First-principles data

Crystal & Space group & Case & Functional & Result \\
\hline
KP2BiS6 & P21 & Br substituting for S (site 2 of 6), 1 in 24 & r2SCAN+rVV10 & M$_{tot}$ per cell 1 Bohr magnetons; maximum spin magnetic moment on a single atom 0.207 Bohr magnetons \\
CaV2O6 & C2/m & Cr substituting for V, 25% Cr & r²SCAN & M$_{tot}$ per cell 1 Bohr magnetons; maximum spin magnetic moment on a single atom 0.824 Bohr magnetons \\
Fr$_{2}$PdH$_{6}$ & Fm$\bar{3}$m, #225 & H$_{\mathrm{i}}^{0}$ defect, 36-atom simulation cell & r²SCAN & M$_{tot}$ per cell 1 Bohr magnetons \\
Be2Cd2Zn3S7 & Cm & Cu substituting for Cd (site 2 of 2), 1 in 6 & r2SCAN+rVV10 & M$_{tot}$ per cell 0.985 Bohr magnetons; maximum spin magnetic moment on a single atom 0.390 Bohr magnetons \\